Computed values

La3MgNiO8Sr (Cm); r2SCAN+U; mass density 6.40 g cm⁻³; energy above the convex hull of competing phases -4 meV atom⁻¹
AuI6InRb2 (C2/m); an optimally tuned hybrid with spin-orbit coupling; theoretical energy gap 2.18 eV